First-principles data

CCSD(T)//ωB97X-D3(BJ) run on the gas-phase dissociative ionization e⁻ + Si(CF3) → Si + CF3⁺ + 2 e⁻ (remark: not checked against measurements) finished: 0 K thermochemical threshold energy = 11.86 eV